First-principles data

| Compound | Symmetry | Case | Theory | Absolute energy offset of the chromium acceptor level from the closer of the valence and conduction band edges [eV] |
|---|---|---|---|---|
| ZnBeGe2N4 | I-4 | Cr on Ge's site | derived from HSE06, and from the study of a defect (r2SCAN, against HSE06's band edges) | 0.60 |